First-principles data

When Sc3PtAl3Ge2 (space group #189) is calculated with DFT-r2SCAN, the Al NQCC (absolute value) is 6.23 MHz, the highest-frequency Al NQR line is 1.79 MHz, the Ge-site Vzz is -6.85 ×10²¹ V/m², the η of the EFG at Ge is 0.00, the Ge NQCC (absolute value) is 32.5 MHz and the highest-frequency Ge NQR line is 5.41 MHz.
We ran r2SCAN+rVV10 on Cs2Se5 (space group #19) and found that its average Cs Bader charge is 0.79 e and its average Se Bader charge is -0.32 e.
When MgGeF6·6H2O (space group P21/c) is calculated with r2SCAN+rVV10 shifted to the HSE06 gap, the n (E ∥ b, λ = 589 nm) is 1.37, the RI at 589 nm (vibration direction 35° from a) is 1.37 and the index of refraction at 589 nm for light polarized 43° from the c-axis is 1.40.
When Ca3Cu2Al9 (space group #71) is calculated with DFT-r2SCAN, the imaginary dielectric function ε2 (interband only) at 0.5 eV is 45, the imaginary dielectric function ε2 (interband only) at 0.75 eV is 45, the imaginary dielectric function ε2 (interband only) at 1 eV is 40, the imaginary dielectric function ε2 (interband only) at 1.25 eV is 36, the imaginary dielectric function ε2 (interband only) at 1.5 eV is 25 and the imaginary dielectric function ε2 (interband only) at 2 eV is 25.
We ran r2SCAN+rVV10 on KBaNpS4 (space group #107) and found that its Ba NQCC (absolute value) is 29.4 MHz and its highest-frequency Ba NQR line is 14.7 MHz.
We ran r2SCAN+U+rVV10 on CsNiIrBr6 (space group P312) and found that its Ni NQCC (absolute value) is 2.40 MHz, its highest-frequency Ni NQR line is 1.20 MHz, its Br-site Vzz is 34.4 ×10²¹ V/m², its η of the EFG at Br is 0.88, its Br NQCC (absolute value) is 257 MHz and its highest-frequency Br NQR line is 144 MHz.
When La2AgAl2 (space group #12) is calculated with DFT-r2SCAN, the imaginary dielectric function ε2 (interband only) at 0.5 eV is 68, the imaginary dielectric function ε2 (interband only) at 0.75 eV is 46, the imaginary dielectric function ε2 (interband only) at 1 eV is 35, the imaginary dielectric function ε2 (interband only) at 1.25 eV is 28, the imaginary dielectric function ε2 (interband only) at 1.5 eV is 23 and the imaginary dielectric function ε2 (interband only) at 2 eV is 20.
We ran DFT-r2SCAN on Hf6MoAl (space group #139) (remark: metallic, and in good metals electrons carry most of the heat) and found that its bulk modulus divided by modulus of rigidity is 2.08, its longitudinal sound velocity vL is 4.05 km s⁻¹, its sound velocity vT (shear mode) is 2.19 km s⁻¹, its mean acoustic wave velocity is 2.45 km s⁻¹, its TD is 267 K and its lower limit of lattice thermal conductivity is 0.63 W/mK.
We ran DFT-r2SCAN on Cu2C5NH4SBr (space group #7) and found that its energy offset between the first and second valence bands is 0.01 eV.
We ran DFT-r2SCAN on FeCo5 (space group #12) and found that its Fe 3d orbital occupancy per atom is 6.7, its EF-referenced center of mass of the occupied Fe 3d partial DOS is -2.97 eV, its Co 3d orbital occupancy per atom is 7.8 and its EF-referenced center of mass of the occupied Co 3d partial DOS is -2.83 eV.
We ran r2SCAN+rVV10 on LaPmO2Br2 (space group #99) (remark: 4f levels left out) and found that its calculated Eg is 4.4 eV.
We ran DFT-HSE06 on SrAg2AuBr8 (space group #10) and found that its calculated Eg is 0.0 eV.
We ran DFT-r2SCAN on Zr2Zn2Ga (space group Cmmm) and found that its compression modulus is 115 GPa.
We ran DFT-r2SCAN on Mg3NiRh2Zn3 (space group #189) and found that its PDOS(EF) of nickel 3d orbitals per eV per atom of Ni is 0.54, its PDOS(EF) of rhodium 4d orbitals per eV per atom of Rh is 0.34 and its PDOS(EF) of zinc 3d orbitals per eV per atom of Zn is 0.008.
We ran DFT-r2SCAN on Ti2Mo13 (space group P-1) and found that its average Ti Bader charge is 1.20 e and its average Mo Bader charge is -0.18 e.
When BaSr2Mn2Si4O14 (space group #5) is calculated with r2SCAN+U, the DOS effective mass md* of the conduction band is 3.8 m_e, the conduction-band effective DOS at 300 K is 1.8e+20 cm^-3, the separation between the lowest conduction band and the next one of the same spin is 0.59 eV, the energy separation to the opposite-spin conduction band minimum is 1.80 eV, the hole effective mass is 12 m_e and the hole density-of-states effective mass is 13 m_e.
We ran DFT-r2SCAN on Y3Mg3IrPtCu (space group P-6) and found that its Y 4d orbital occupancy per atom is 2.3, its EF-referenced center of mass of the occupied Y 4d partial DOS is -2.32 eV, its Ir 5d orbital occupancy per atom is 8.3, its EF-referenced center of mass of the occupied Ir 5d partial DOS is -2.53 eV, its Pt 5d orbital occupancy per atom is 9.2 and its EF-referenced center of mass of the occupied Pt 5d partial DOS is -3.47 eV.
When Fe2Pt9Ga (space group #123) is calculated with DFT-r2SCAN, the mean atoms-in-molecules (AIM) basin volume for Fe is 9.5 Å³, the mean atoms-in-molecules (AIM) basin volume for Pt is 16.4 Å³ and the mean atoms-in-molecules (AIM) basin volume for Ga is 10.3 Å³.
We ran DFT-r2SCAN on La2Ni3AlSi4 (space group P-4m2) and found that its σ_abs/V for a small spherical nanoparticle in water at λ = 400–700 nm is 14 μm²/μm³ and its σ_abs/V for a small spherical nanoparticle in water at λ = 700–1350 nm is 7.0 μm²/μm³.
When LiNbO3-type ZnGeO3 (space group R3c) is calculated with DFT-r2SCAN, the linear pressure coefficient of Eg is 51.2 meV/GPa, the calculated change in band gap per unit volumetric strain is -11.4 eV, the calculated logarithmic volume derivative of the minimum direct bandgap is -11.4 eV and the modulus of hydrostatic compression is 223 GPa.
When V4O7F5 (space group #1) is calculated with r2SCAN+U, the maximum spin moment within an atomic sphere is 0.69 Bohr magnetons.
We ran DFT-r2SCAN on SrLa2Zn6 (space group #191) and found that its mean atoms-in-molecules (AIM) basin volume for Sr is 19.3 Å³, its mean atoms-in-molecules (AIM) basin volume for La is 24.4 Å³ and its mean atoms-in-molecules (AIM) basin volume for Zn is 23.6 Å³.
We ran r2SCAN+rVV10 on Tl2Zn2PuTe4 (space group #12) and found that its total DOS at the Fermi energy calculated with SOC is 0.46 per eV per atom.
When SrPd2Ge2 (space group #139) is calculated with DFT-r2SCAN, the PDOS(EF) of strontium 4d orbitals per eV per atom of Sr is 0.50, the PDOS(EF) of palladium 4d orbitals per eV per atom of Pd is 0.38, the PDOS(EF) of germanium 4s orbitals per eV per atom of Ge is 0.052 and the PDOS(EF) of germanium 4p orbitals per eV per atom of Ge is 0.56.